When ordered BaSe₀.₅Te₀.₅ (110) in P4/mmm (10.1 Å thick layer) is calculated with TASK, the ionization energy is 4.36 eV.
We ran HSE06 on lanthanum-site bismuth (Bi_La) in a sheet of LaFI₂ (1 out of 9) and found that its ionization energy is 7.19 eV.
When Rb₃CoH₆ (110) in Fm3̄m (8.9 Å thick layer) is calculated with r²SCAN, the ionization energy is 2.79 eV.
We ran PBEsol on CsCaSbCl₆ (112̄0) in P312 (3.5 Å thick layer) and found that its ionization energy is 6.62 eV.
When Pb₂SO₄F₂ (001) in C2/c (12.3 Å thick layer) is calculated with HSE06, the ionization energy is 6.68 eV.
When the (100) surface of K2NaNbSe4 in I-42m (12.0 Å film) is calculated with r²SCAN, the ionization energy is 5.86 eV.
When a neutral Mo-on-Se antisite (next to 2 Mo and 1 W) in a sheet of WMo2Se6 (27-atom cell) is calculated with LAK (remark: doubtful), the ionization energy is 4.47 eV.
We ran LDA on the (10-11) surface of MgCrO3 in R-3 (8.2 Å film) and found that its ionization energy is 4.29 eV.